{"formula": "HfSnSe4", "sg": "P-3m1, no. 164", "case": "P = 6 GPa", "xc": "CHGNet 0.3.0+D3(BJ) (machine-learned potential)", "cell volume per atom [Å3/atom]": 22.0}
{"formula": "Mg3Zn4O7", "sg": "R3m, no. 160", "case": "14% unlike-species pairs, R3m ordering", "xc": "GGA-PBEsol", "cell volume per atom [Å3/atom]": 11.9}